MoCp adsorbed on Mo/N-terminated β-Mo2N(001) / RPBE//rev-vdW-DF2 (remark: the same calculation in rev-vdW-DF2 missed its lab check) / formation energy, ΔE_form, using solid Mo, CH4 gas and H2 gas as references 6.38 eV
TiCl2(ads) on Si-terminated TiSi2(111), C54 phase / r²SCAN+rVV10//rev-vdW-DF2 (remark: the same calculation in rev-vdW-DF2 missed its lab check; some starts fell apart, so it may be short-lived) / formation energy, ΔE_form, using solid Ti, HCl gas and H2 gas as references -3.73 eV
substitutional F at the O site in low-density amorphous InGaZnO4 (ρ = 5.24 g/cm³), at an O site with original Zn–O bonds of 2.02 and 2.04 Å and In–O bonds of 2.22 and 2.23 Å, EF at the CBM, referenced to ½F2 and ½O2 / r2SCAN (remark: a learned potential made the glass; not checked against measurements; one site in one model; in a larger cell the conduction band may take its electrons) / formation energy of the defect in the -1 charge state 0.28 eV
Si-terminated TiSi(210) slab with Ti(CH3)2 adsorbed (bulk axes b < c < a) / r²SCAN+rVV10//rev-vdW-DF2 (remark: the same calculation in rev-vdW-DF2 missed its lab check) / formation energy, ΔE_form, using solid Ti, CH4 gas and H2 gas as references 0.37 eV
BO adsorbed on Co/Si-terminated CoSi(100) / RPBE//rev-vdW-DF2 (remark: the same calculation in rev-vdW-DF2 missed its lab check) / reaction energy to form it from the gases BH3, H2O and H2 -1.24 eV
CHCHCHCHCHCHCC(ads) on Cu(111) / r²SCAN+rVV10//rev-vdW-DF2 (remark: the same calculation in rev-vdW-DF2 missed its lab check) / energy of formation from CH4(g) and H2(g) 11.67 eV
Si monovacancy near the interface between SiO2 and Si(110), in Si, 4.7 Å from interface 1, site coordinated by 4 Si, EF at the Si VBM, chemical potential referenced to Si / HISS (remark: one site in one model; a nearby site is lower; a lower state of another sort isn't counted; not checked against measurements) / formation energy, charge state +2 4.55 eV / formation energy, charge state +1 4.42 eV
NH2(ads) on Ni(111) / RPBE//rev-vdW-DF2 (remark: the same calculation in rev-vdW-DF2 missed its lab check) / energy of formation from NH3(g) and H2(g) 0.13 eV
interstitial H near the a-SiO2/a-InGaZnO4 interface, 0.6 Å into the amorphous InGaZnO4 from interface 2, bonded to 1 O at charge +1, bonded to 1 O at charge -1, Fermi level at the VBM of amorphous InGaZnO4, against H2 molecules / r2SCAN (remark: one site in one model; the H stays a proton, with its electrons on the stack's own atoms; its depth differs with its charge; not checked against measurements) / formation energy, charge state -1 2.53 eV
CH3C(C)CH2(ads) on Ru(10-15) / optB88-vdW//rev-vdW-DF2 (remark: the same calculation in rev-vdW-DF2 missed its lab check) / energy of formation from CH4(g) and H2(g) 2.27 eV
N dopant at the O site of amorphous In-Ga-O with cation ratio In:Ga = 3:1, former O site (4 × In, originally 2.15, 2.16, 2.17, 2.21 Å), EF at CB edge, vs. 1/2 N2 and 1/2 O2 / r2SCAN (remark: a learned potential made the glass; not checked against measurements, and a related check on crystals missed; one site in one model) / formation energy of the defect in the -1 charge state 4.13 eV
V_O near the a-ZrO2/a-SiO2 interface, interface 1, depth 3.1 Å into a-SiO2, first shell of 2 Si, Fermi energy at the a-ZrO2 VBM, molecular O2 as reference / HISS (remark: one site in one model; not checked against measurements) / formation energy, charge state +2 -0.47 eV / formation energy, charge state +1 3.56 eV / formation energy, charge state 0 6.46 eV
Rh adatom on fcc Rh(331), larger periodic cell containing 180 sites, ideal bulk-truncated surface / PBEsol (remark: not checked against measurements) / E_form vs. bulk 0.62 eV
Al(N(CH3)3) adsorbed on Co(0001) / rev-vdW-DF2 (remark: this method missed its lab check) / formation energy taking Al(s), CH4(g), NH3(g) and H2(g) as the reference states 0.89 eV
surface ring cyclo[CH(SiCl)CHCHCHCH] on Si-terminated IrSi(011) (in the setting with b < a < c) / optB88-vdW//rev-vdW-DF2 (remark: the same calculation in rev-vdW-DF2 missed its lab check) / formation energy with HCl(g), SiH4(g), CH4(g) and H2(g) as reference species 2.86 eV
interstitial chlorine in amorphous indium zinc oxide (In:Zn = 1:1), at a site where it rests at charge -1 as a chloride ion, with Cl bonded to Zn at 2.51 Å, In at 2.58 Å, Zn at 2.70 Å, In at 2.80 Å, In at 2.89 Å, Fermi level at the conduction band minimum, against ½Cl2 / HSE06 (remark: a learned potential made the glass; not checked against measurements; one site in one model) / formation energy of the defect in the -1 charge state -0.58 eV
CHNH adsorbed on Al-terminated theta-CuAl2(001) / r²SCAN+rVV10//rev-vdW-DF2 (remark: the same calculation in rev-vdW-DF2 missed its lab check) / reaction energy to form it from the gases CH4, NH3 and H2 1.00 eV
SiHCl2 adsorbed on the Si/Ti-terminated Ti5Si3(0001) surface / rev-vdW-DF2 (remark: this method missed its lab check; the program warned about an electronic state; some starts fell apart, so it may be short-lived) / reaction energy to form it from the gases HCl, SiH4 and H2 -4.16 eV
atomic H adsorbate/Ir(111) system / RPBE//rev-vdW-DF2 (remark: the same calculation in rev-vdW-DF2 missed its lab check) / reaction energy of formation from gaseous H2 -0.37 eV
CH3C(CH)CH(ads) on W(110) / rev-vdW-DF2 (remark: this method missed its lab check) / energy of formation from CH4(g) and H2(g) 1.86 eV
Co(CO)3 adsorbed on the Co/Si-terminated CoSi2(110) surface / optB88-vdW//rev-vdW-DF2 (remark: the same calculation in rev-vdW-DF2 missed its lab check) / formation energy taking Co(s), CH4(g), H2O(g) and H2(g) as the reference states 3.52 eV
CH3N(CH)CHCHN(CH2)CH2 adsorption on Ni-terminated δ-Ni2Si(100), axes ordered b < a < c / RPBE//rev-vdW-DF2 (remark: the same calculation in rev-vdW-DF2 missed its lab check) / reaction energy to form it from the gases CH4, NH3 and H2 9.59 eV
TaH2(NH3)Cp2 adsorbed on N-terminated ε-TaN(10-11) / rev-vdW-DF2 (remark: this method missed its lab check) / formation energy taking Ta(s), CH4(g), NH3(g) and H2(g) as the reference states 6.77 eV
near-interface O interstitial in Si4O5N2/Si(001), 5.0 Å into the amorphous Si4O5N2 from interface 2, bonded to 1 N + 1 Si at charge 0, bonded to 2 Si at charge -2, Fermi level at the VBM of Si, against O2 molecules / HSE06 (remark: one site in one model; its depth differs with its charge; not checked against measurements) / formation energy, charge state -2 1.10 eV